Simulation summary

When a two-dimensional structure of GdYBr6 is calculated with PBE, the E_vac − E_VBM is 7.55 eV.
We ran PBE on a two-dimensional structure of ordered SnS0.5Se1.5 (remark: doubtful) and found that its E_vac − E_VBM is 6.06 eV.
We ran PBEsol on a sheet of Bi2Sc2SeTe5 (remark: doubtful) and found that its E_vac − E_VBM is 4.66 eV.
When a sheet of WMo2S6 (+0.8% biaxial strain in its plane) is calculated with rev-vdW-DF2, the E_vac − E_VBM is 5.82 eV.
When a two-dimensional structure of tungsten disulphide (+1.6% biaxial strain in its plane) is calculated with HSE06@PBE, the E_vac − E_VBM is 5.82 eV.
We ran r²SCAN on a two-dimensional structure of ordered ZrS0.5Se1.5 and found that its E_vac − E_VBM is 5.92 eV.
We ran revPBE on a sheet of Sn3Se5S (remark: doubtful) and found that its E_vac − E_VBM is 6.12 eV.
We ran rSCAN on a two-dimensional structure of BiSbTe3 (remark: doubtful) and found that its E_vac − E_VBM is 4.30 eV.